Computed values

Compound; System; Functional; Remark; Charge state stable throughout the bandgap of single-layer WS2 [e]
W_Hf substitutional defect near the interface of amorphous HfO2 on 1L WS2; 2.3 Å into the amorphous HfO2 from interface 1, at a site bonded to 6 O; r2SCAN+rVV10; "one site in one model; shallow levels aren't counted"; 2